transition-state theory on rev-vdW-DF2//r2SCAN+rVV10 predicts that H2 adsorbed on a full inhibitor layer of trimethoxy(propyl)silane (bound by Si(nPr)(OMe)3 → SiC5H13O2* + CH2O* + ½ H2; 2.0 per nm²) on bare Mo(110) (1.54 nm² cell) (remark: r2SCAN+rVV10 missed its lab check on layers' densities and losses) has a log10 of the first-order rate constant for molecular desorption in s⁻¹ at 150 °C of 11.8, a log10 of the first-order rate constant for molecular desorption in s⁻¹ at 250 °C of 11.7, a log10 of the first-order rate constant for molecular desorption in s⁻¹ at 350 °C of 11.6 and a log10 of the first-order rate constant for molecular desorption in s⁻¹ at 450 °C of 11.5.

optB88-vdW//r2SCAN+rVV10 gives the reaction C2H5O* → C2H4 + O* + H* at a full inhibitor layer of ethanol (bound by EtOH → C2H5O* + ½ H2; 6.7 per nm²) on clean TiN(100) (lateral cell area: 1.78 nm²) (remark: r2SCAN+rVV10 missed its lab check on layers' densities and losses) an Ea of 2.11 eV, a heat of reaction at the DFT energy level (ΔE), to adsorbed products of 1.59 eV, a reaction energy including product desorption of 1.95 eV and an E_des of the gaseous product of 0.35 eV.

transition-state theory on ωB97M-V//r2SCAN+rVV10 gives bis(cyclopentadienyl)ruthenium adsorbed on hydroxylated monoclinic HfO2(-111), with 2.3 terminal OH and 2.3 bridging OH per nm² (1.31 nm² cell) (remark: not checked against measurements; the reference surface relaxed to a lower form) an activation energy for molecular desorption from the Arrhenius equation at 250 °C of 0.80 eV, a log10 of the first-order rate constant for molecular desorption in s⁻¹ at 150 °C of 6.8, a log10 of the first-order rate constant for molecular desorption in s⁻¹ at 250 °C of 8.6, a log10 of the first-order rate constant for molecular desorption in s⁻¹ at 350 °C of 9.9 and a log10 of the first-order rate constant for molecular desorption in s⁻¹ at 450 °C of 10.7.

transition-state theory on r2SCAN+rVV10 predicts that WF6 adsorbed on a full inhibitor layer of acetylacetone (enol) (bound by Hacac → C5H7O2* + ½ H2; 2.7 per nm²) on bare W(110) slab (lateral cell area 1.48 nm², under 10 Pa of gas) (remark: not checked against measurements; the adsorbed precursor is ionized, so this holds only at about one per cell; with estimated vibrations) has a log10 θeq of the intact molecule at 400 °C, neglecting reactions of -6.7.